Formula & System & Method & Remark & Result \\
\hline
a-InGaZnO (In:Ga:Zn = 2:3:1) & O atom (neighbours Ga at 1.87 Å (which has 4 O), Ga at 1.94 Å (5 O), In at 2.29 Å (6 O)), defect-free quenched configuration #5 & r2SCAN & not checked against measurements; a learned potential made the glass & initial-state O 1s core-level binding energy shift relative to the O average in the defect-free film -0.14 eV \\
a-InGaZnO (In:Ga:Zn = 10:1:1) & O atom (bonded to 3 In and 1 Ga; 3.59 Å from the defect) at interstitial H (charge -1; as a hydroxyl; nearest metals In at 2.7 Å, In at 2.8 Å, In at 2.8 Å, In at 3.0 Å and In at 3.0 Å) & r2SCAN & not checked against measurements; a learned potential made the glass; metals trap two of the electrons, and in HSE06 such forms are almost never as stable as charge +1; includes a lasting rearrangement of the glass; without the cell's charged background, about 0.2 eV higher per unit of positive charge; with the core hole its sign may differ & initial-state O 1s core-level binding energy shift relative to the O average in the defect-free film 0.39 eV; initial-state O 1s core-level binding energy shift relative to the same atom in the defect-free structure -0.10 eV \\
amorphous In-Ga-Zn oxide (In:Ga:Zn = 3:1:1) & O atom (bonded to 3 In and 1 Zn; 3.71 Å from the defect) at interstitial H (charge +1; as a hydroxyl; nearest metals In at 2.6 Å, Ga at 2.7 Å, In at 2.7 Å, In at 2.9 Å and In at 3.0 Å) & r2SCAN & not checked against measurements; a learned potential made the glass; without the cell's charged background, about 0.2 eV higher per unit of positive charge; with the core hole its sign may differ & initial-state O 1s core-level binding energy shift relative to the O average in the defect-free film 0.07 eV; initial-state O 1s core-level binding energy shift relative to the same atom in the defect-free structure 0.12 eV \\
amorphous Ga-Zn oxide (Ga:Zn = 2:1) & O atom (bonded to 2 Ga and 1 Zn; 2.55 Å from the defect) at an O vacancy (charge +2; the missing O was bonded to 3 Ga and 1 Zn; nearest metals Ga at 2.4 Å, Ga at 2.4 Å, Ga at 2.5 Å, Zn at 2.7 Å and Zn at 3.0 Å) & r2SCAN & not checked against measurements; a learned potential made the glass; includes a lasting rearrangement of the glass; without the cell's charged background, about 0.2 eV higher per unit of positive charge; with the core hole its sign may differ & initial-state O 1s core-level binding energy shift relative to the O average in the defect-free film 0.65 eV; initial-state O 1s core-level binding energy shift relative to the same atom in the defect-free structure 0.74 eV \\
a-InGaZnO (In:Ga:Zn = 1:3:6) & O atom (bonded to 1 Ga and 2 Zn; 3.12 Å from the defect) at an O vacancy with one H 4.2 Å away (charge -1; as H on metal; the missing O was bonded to 1 Ga and 3 Zn; the metals nearest to the vacant site are Zn at 1.4 Å, Zn at 1.4 Å, Zn at 1.6 Å, Zn at 3.4 Å and Zn at 3.4 Å) & r2SCAN & not checked against measurements; a learned potential made the glass; metals trap two of the electrons, and in HSE06 such forms are almost never as stable as charge +1; without the cell's charged background, about 0.2 eV higher per unit of positive charge; with the core hole its sign may differ & initial-state O 1s core-level binding energy shift relative to the O average in the defect-free film -0.14 eV; initial-state O 1s core-level binding energy shift relative to the same atom in the defect-free structure -0.05 eV \\
In-Ga-O in the amorphous phase (In:Ga at. ratio 1:2) & O atom (bonded to 1 In and 2 Ga; 2.62 Å from the defect) at an O vacancy holding one H (charge +1; as H on metal; the missing O was bonded to 1 In and 2 Ga; nearest metals Ga at 1.7 Å, In at 2.0 Å, Ga at 2.6 Å, Ga at 3.3 Å and In at 3.4 Å) & r2SCAN & not checked against measurements; a learned potential made the glass; without the cell's charged background, about 0.2 eV higher per unit of positive charge; with the core hole its sign may differ & initial-state O 1s core-level binding energy shift relative to the O average in the defect-free film 0.14 eV; initial-state O 1s core-level binding energy shift relative to the same atom in the defect-free structure 0.27 eV \\
In-Ga-O in the amorphous phase (In:Ga at. ratio 1:1) & O atom (bonded to 3 Ga; 3.38 Å from the defect) at an O vacancy holding one H (charge +1; as H on metal; the missing O was bonded to 1 In and 2 Ga; nearest metals Ga at 1.9 Å, Ga at 1.9 Å, In at 2.4 Å, In at 3.4 Å and Ga at 3.5 Å) & r2SCAN & not checked against measurements; a learned potential made the glass; without the cell's charged background, about 0.2 eV higher per unit of positive charge; with the core hole its sign may differ & initial-state O 1s core-level binding energy shift relative to the O average in the defect-free film 0.43 eV; initial-state O 1s core-level binding energy shift relative to the same atom in the defect-free structure 0.04 eV \\
In-Ga-O in the amorphous phase (In:Ga at. ratio 3:1) & O atom (bonded to 2 In and 1 Ga; 3.01 Å from the defect) at interstitial H (charge +1; as a hydroxyl; nearest metals Ga at 2.4 Å, In at 2.6 Å, In at 2.7 Å, In at 3.4 Å and In at 3.6 Å) & r2SCAN & not checked against measurements; a learned potential made the glass; without the cell's charged background, about 0.2 eV higher per unit of positive charge; with the core hole its sign may differ & initial-state O 1s core-level binding energy shift relative to the O average in the defect-free film 0.36 eV; initial-state O 1s core-level binding energy shift relative to the same atom in the defect-free structure 0.40 eV \\
In-Zn-O in the amorphous phase (In:Zn at. ratio 5:1) & O atom (bonded to 3 In; 3.61 Å from the defect) at interstitial H (charge +1; as a hydroxyl; nearest metals Zn at 2.3 Å, Zn at 2.3 Å, In at 2.5 Å, In at 2.6 Å and In at 2.7 Å) & r2SCAN & not checked against measurements; a learned potential made the glass; without the cell's charged background, about 0.2 eV higher per unit of positive charge; with the core hole its sign may differ & initial-state O 1s core-level binding energy shift relative to the O average in the defect-free film -0.41 eV; initial-state O 1s core-level binding energy shift relative to the same atom in the defect-free structure 0.08 eV \\
a-InGaZnO (In:Ga:Zn = 2:1:3) & O atom (bonded to 2 In and 2 Zn; 3.29 Å from the defect) at an O vacancy (charge 0; the missing O was bonded to 2 In and 2 Zn; nearest metals In at 1.6 Å, Zn at 1.8 Å, In at 2.3 Å, Zn at 2.5 Å and Zn at 3.4 Å) & r2SCAN & not checked against measurements; a learned potential made the glass; with the core hole its sign may differ & initial-state O 1s core-level binding energy shift relative to the O average in the defect-free film -0.09 eV; initial-state O 1s core-level binding energy shift relative to the same atom in the defect-free structure -0.09 eV \\
Ga-Zn-O in the amorphous phase (Ga:Zn at. ratio 1:1) & O atom (bonded to 1 Ga and 3 Zn; 3.10 Å from the defect) at an O vacancy (charge 0; the missing O was bonded to 2 Ga and 1 Zn; nearest metals Ga at 1.5 Å, Ga at 1.6 Å, Zn at 2.3 Å, Zn at 3.3 Å and Ga at 3.6 Å) & r2SCAN & not checked against measurements; a learned potential made the glass; with the core hole its sign may differ & initial-state O 1s core-level binding energy shift relative to the O average in the defect-free film 0.97 eV; initial-state O 1s core-level binding energy shift relative to the same atom in the defect-free structure 0.25 eV \\
a-InGaZnO (In:Ga:Zn = 1:2:1) & O atom (bonded to 1 In, 1 Ga and 2 Zn; 3.42 Å from the defect) at an O vacancy with one H 3.9 Å away (charge -1; as H on metal; the missing O was bonded to 1 In, 2 Ga and 1 Zn; the metals nearest to the vacant site are Ga at 1.8 Å, In at 2.0 Å, In at 2.2 Å, Zn at 2.5 Å and In at 3.2 Å) & r2SCAN & not checked against measurements; a learned potential made the glass; the structure isn't a minimum in HSE06; metals trap two of the electrons, and in HSE06 such forms are almost never as stable as charge +1; without the cell's charged background, about 0.2 eV higher per unit of positive charge; with the core hole its sign may differ & initial-state O 1s core-level binding energy shift relative to the O average in the defect-free film 0.59 eV; initial-state O 1s core-level binding energy shift relative to the same atom in the defect-free structure 0.38 eV \\